HfTa<sub>2</sub>TiSi<sub>2</sub> (Pmc2<sub>1</sub>) / BEEF-vdW / average volume per atom 16.6 Å3/atom